Formula  Symmetry  Method  net spin moment [μB per atom]
Eu(TeO3)I  P21/c  r2SCAN+rVV10  1.0
InNpSnCl6  P-31c  r2SCAN+rVV10  0.4
CoMn2RuN4  P1  r2SCAN  0.0
Fe7Ge4  Cmcm  r2SCAN  1.1
K2MoOCl5  Pnma  r2SCAN+U+rVV10  0.0
Zr3Ni2Cu4  P-62m  r2SCAN  0.0
Cs2NbF6  Cmcm  r2SCAN  0.1
Na4VO4  P-1  r2SCAN+U  0.0
Ag2Pt3O8  C2/m  r2SCAN  0.2
Na2CaNpTe4  P2/m  r2SCAN+rVV10  0.0
Tl2CaOsO6  C2/m  r2SCAN  0.0
La4Fe3In16  P4/mmm  r2SCAN  0.0
Y2Ni4RuGe3  P-4m2  r2SCAN  0.2
RbSr2F6  Fmmm  r2SCAN  0.1
K2AgMnBr6  C2/m  r2SCAN+U+rVV10  0.4
CeMgAg  P-62m  r2SCAN  0.5
Rb2Ni3RhF12  R-3m  r2SCAN+U  0.3
La2YNi  Cmcm  r2SCAN  0.1
PbCl2-type EuCl2  -  r2SCAN+rVV10  2.3
PdRhO3  Cmmm  r2SCAN  0.0
NiFe3Sb2(PO4)6  R3  r2SCAN+U  0.0
KAgNpTe3  Cmcm  r2SCAN+rVV10  0.0
NiCr2O6  P-1  r2SCAN+U  0.0
Rb2LiRuBr6  C2/m  r2SCAN+rVV10  0.0
KNF5  C2/m  r2SCAN+rVV10  0.1
Pd2VTe4  C2/m  r2SCAN  0.0
Ba2Sr  P-3m1  r2SCAN  0.0
NiPd(BO3)2  R-3  r2SCAN+U  0.0
Ti5Ta2Pd  Fmm2  r2SCAN  0.0
Ca3Y  P-6m2  r2SCAN  0.0
VRh6Al  P4/mmm  r2SCAN  0.0
MgFe2B4  Immm  r2SCAN  0.0